Formula; Case; Functional; Remark; Result
pair of identically oriented InSe monolayers stacked as AbbA BccB; out-of-plane pressure of 2 GPa, stacking labeled bottom to top, anions in uppercase; r2SCAN+rVV10; not checked against measurements; "vdW gap d_vdW (atomic plane to atomic plane) 2.825 Å; electrostatic potential of the top vacuum region relative to the bottom one -5.3 mV; rigid-layer shear mode frequency 18.6 cm^-1; rigid-layer LBM frequency 33.5 cm^-1; site-averaged interlayer electrostatic potential difference φ_upper − φ_lower -5.7 mV; areal density of electrons transferred from the bottom to the top layer 0.66 ×10¹² cm⁻²"
abstraction reaction VCl4 + H → VCl3 + HCl in the gas phase; -; transition-state theory with Eckart tunneling on r2SCAN-D4//ωB97X-D3(BJ); not checked against measurements; "log10 of the high-pressure-limit rate constant (cm³ molecule⁻¹ s⁻¹) at 100 °C -9.1; log10 of the high-pressure-limit rate constant (cm³ molecule⁻¹ s⁻¹) at 200 °C -9.3; log10 of the high-pressure-limit rate constant (cm³ molecule⁻¹ s⁻¹) at 300 °C -9.3; log10 of the high-pressure-limit rate constant (cm³ molecule⁻¹ s⁻¹) at 400 °C -9.4"